HSE06 predicts that YMn2O5 in Pbam has a calculated smallest valence-to-conduction band separation at the same k-point of 3.07 eV and a calculated energy gap including spin-orbit interaction of 3.02 eV. When it is measured, the optical gap is 1.21 eV.
HSE06 predicts that Ca<sub>2</sub>GeO<sub>4</sub> in Pbam has a calculated smallest valence-to-conduction band separation at the same k-point of 4.75 eV, a calculated energy gap including spin-orbit interaction of 4.62 eV, a density of 4.37 g cm⁻³ and an energy above the convex hull of competing phases of 159 meV per atom. Measurements on Ca2GeO4 (γ, olivine type, Pnma) find a density of 3.53 g/cm³.
HSE06 predicts that Rb2CeTe3O12 in R-3m has a calculated smallest valence-to-conduction band separation at the same k-point of 3.42 eV and a calculated energy gap including spin-orbit interaction of 3.40 eV.
r2SCAN+rVV10 predicts that Sr2MnAs2 in Cmc21 has a calculated smallest valence-to-conduction band separation at the same k-point of 1.45 eV.
r2SCAN+U+rVV10 gives schafarzikite-type NiSb<sub>2</sub>O<sub>4</sub> a calculated smallest valence-to-conduction band separation at the same k-point of 2.32 eV.
HSE06 predicts that SnGa<sub>2</sub>CdN<sub>4</sub> in I-42m has a calculated smallest valence-to-conduction band separation at the same k-point of 1.37 eV.
HSE06+D3 predicts that CdPSe2S in C2/m has a calculated smallest valence-to-conduction band separation at the same k-point of 2.85 eV, a calculated energy gap including spin-orbit interaction of 2.35 eV, a density of 4.85 g cm⁻³ and an energy above the convex hull of competing phases of 4 meV per atom.
HSE06 predicts that CoLaN<sub>3</sub> in C2/m has a calculated smallest valence-to-conduction band separation at the same k-point of 1.81 eV and a calculated energy gap including spin-orbit interaction of 1.36 eV.
HSE06 predicts that AlSr<sub>3</sub>Sb<sub>3</sub> in Cmce has a calculated smallest valence-to-conduction band separation at the same k-point of 1.05 eV and a calculated energy gap including spin-orbit interaction of 0.86 eV. Measurements on it find a band gap of 0.7 eV.
HSE06 predicts that LiCaSb in F-43m has a calculated smallest valence-to-conduction band separation at the same k-point of 1.97 eV.
HSE06 predicts that ZnMgK<sub>2</sub>F<sub>6</sub> in P4/mmm has a calculated smallest valence-to-conduction band separation at the same k-point of 8.21 eV.
HSE06 gives CaCd2ZnTe4 in I-4 a calculated smallest valence-to-conduction band separation at the same k-point of 2.13 eV.
r²SCAN gives NiFeGaO4 in Imma a calculated smallest valence-to-conduction band separation at the same k-point of 1.38 eV.
HSEsol predicts that GaIn<sub>20</sub>Bi<sub>11</sub>Se<sub>48</sub> in F222 has a calculated smallest valence-to-conduction band separation at the same k-point of 1.54 eV, a calculated energy gap including spin-orbit interaction of 1.25 eV, a density of 6.26 g cm⁻³ and an energy above the convex hull of competing phases of 101 meV per atom.
HSE06 gives Ga<sub>5</sub>Sc<sub>3</sub>O<sub>12</sub> in Ia-3d a calculated smallest valence-to-conduction band separation at the same k-point of 5.45 eV.
HSE06 predicts that Sr<sub>3</sub>In<sub>2</sub>As<sub>4</sub>O<sub>16</sub> in P2<sub>1</sub>/c has a calculated smallest valence-to-conduction band separation at the same k-point of 4.95 eV, a calculated energy gap including spin-orbit interaction of 4.95 eV, a density of 4.87 g cm⁻³ and an energy above the convex hull of competing phases of -14 meV per atom.